Simulation summary

bare monoclinic ZrO2(-111), ordered monolayer of the sulfonic acid C4H10O3S (R-SO3H → RSO3* + H*, R = butyl, H* on a surface anion) / rev-vdW-DF2 (remark: not checked against measurements; a small difference, which magnifies errors) / reaction energy per added molecule (on going from 2.25 to 4.51 per nm², negative if favourable) -1.7 eV
amorphous In-Ga oxide (In:Ga = 2:1), O atom (bonded to 3 In and 1 Ga; 2.53 Å from the defect) at interstitial H (charge +1; as a hydroxyl; nearest metals In at 2.3 Å, In at 2.6 Å, In at 2.7 Å, In at 2.7 Å and Ga at 3.0 Å) / HSE06 on r2SCAN geometries (remark: such values missed their lab check; a learned potential made the glass) / quadrupole coupling C_Q of ¹⁷O -2.14 MHz
O vacancy with added H and F near the interface of amorphous Al2O3 on amorphous SiO2, z = 0.6 Å into amorphous Al2O3, with z = 0 at interface 1 / DFT-HSE06 (remark: one site in one model; not checked against measurements) / binding energy (positive if bound) relative to a free H atom and a free F atom (charge 0 before and after) 7.62 eV / binding energy (positive if bound) relative to a free H atom and a free F atom (Fermi level at the CBM of amorphous Al2O3) 7.62 eV
Mo-O hydrolysis step in acidic wet etching of MoO3 (modeled by the MoO2(OH)-OMoO2OH cluster) with aqueous H3O⁺, explicit solvation by 6 extra waters, 1 molar etchant, hydrolytic mechanism / PBE0-D3(BJ)/SMD//B3LYP-D4 (remark: this method missed its lab check; the change with temperature is unreliable; the metal has fewer neighbors than in many solids, so may react far more easily than its film; the metal may hold too few waters; ωB97M-V's barriers on metals are below measured ones; forms with a further bridge, which can be much lower, were left out) / log10 of the Eyring rate per bond in s⁻¹ (80 °C, 1 mol/L of etchant) 3.4 / log10 of the Eyring rate per bond in s⁻¹ (160 °C, 1 mol/L of etchant) 3.2